First-principles data

subsurface oxygen occupying an interstitial position in Al-terminated Al3Ti(110), least strongly bound atom of the O adlayer (5.7 nm⁻², 4 per cell), lowest-energy site at a depth of 2.15 to 4.3 Å, other adatoms remaining on the surface
functional: RPBE on rescaled rev-vdW-DF2 geometries
remark: the same calculation in rev-vdW-DF2 missed its lab check on pure metals; reference state: metastable, as a structure with another adatom moved lies lower
ΔE relative to on-surface O: 1.60 eV

O absorbed interstitially just beneath the NiSi(111) surface with Ni/Si termination, axes b < a < c, the most weakly bound atom of an adsorbed layer of 5.2 O atoms/nm² (4 per cell), with the others left on the surface, most stable site 2.15 to 4.3 Å deep
functional: BEEF-vdW on rescaled rev-vdW-DF2 geometries
remark: the same calculation in rev-vdW-DF2 missed its lab check on pure metals; the layer reconstructs the surface, and other reconstructions may be lower
ΔE relative to on-surface O: 2.57 eV

subsurface interstitial O under the Al/Sc-terminated Al3Sc(111) surface, the most weakly bound atom of an adsorbed layer of 10.3 O atoms/nm² (9 per cell), with the others left on the surface, most stable site up to 2.15 Å deep
functional: r²SCAN+rVV10 on rescaled rev-vdW-DF2 geometries
remark: the same calculation in rev-vdW-DF2 missed its lab check on pure metals; the layer reconstructs the surface, and other reconstructions may be lower
ΔE relative to on-surface O: -0.38 eV

subsurface oxygen occupying an interstitial position in Si-terminated NiSi2(111), least strongly bound atom of the O adlayer (5.9 nm⁻², 3 per cell), lowest-energy site at a depth of 2.58 to 5.16 Å, other adatoms remaining on the surface
functional: r²SCAN+rVV10 on rescaled rev-vdW-DF2 geometries
remark: the same calculation in rev-vdW-DF2 missed its lab check on pure metals; the layer reconstructs the surface, and other reconstructions may be lower; reference state: metastable, as a structure with a displaced host atom lies lower
ΔE relative to on-surface O: 1.98 eV

subsurface oxygen occupying an interstitial position in Si-terminated C54-type TiSi2(111), axes a < b < c, the most weakly bound atom of an adsorbed layer of 4.4 O atoms/nm² (3 per cell), with the others left on the surface, most stable site 2.15 to 4.3 Å deep
functional: BEEF-vdW on rescaled rev-vdW-DF2 geometries
remark: the same calculation in rev-vdW-DF2 missed its lab check on pure metals; the clean surface is partly reconstructed
ΔE relative to on-surface O: 2.29 eV

O absorbed interstitially just beneath the NiAl(110) surface with Al/Ni termination, least strongly bound atom of the O adlayer (5.7 nm⁻², 4 per cell), lowest-energy site at a depth of 2.15 to 4.3 Å, other adatoms remaining on the surface
functional: RPBE on rescaled rev-vdW-DF2 geometries
remark: the same calculation in rev-vdW-DF2 missed its lab check on pure metals; reference state: metastable, as a structure with another adatom moved lies lower
ΔE relative to on-surface O: 2.35 eV

subsurface oxygen occupying an interstitial position in Si-terminated NbSi2(10-12), least strongly bound atom of the O adlayer (4.9 nm⁻², 5 per cell), lowest-energy site at a depth of 2.15 to 4.3 Å, other adatoms remaining on the surface
functional: RPBE on rescaled rev-vdW-DF2 geometries
remark: the same calculation in rev-vdW-DF2 missed its lab check on pure metals
ΔE relative to on-surface O: 3.27 eV

interstitial O in the Rh(111) subsurface, least strongly bound atom of the O adlayer (5.3 nm⁻², 3 per cell), lowest-energy site at a depth of 2.15 to 4.3 Å, other adatoms remaining on the surface
functional: BEEF-vdW on rescaled rev-vdW-DF2 geometries
remark: the same calculation in rev-vdW-DF2 missed its lab check on pure metals
ΔE relative to on-surface O: 2.88 eV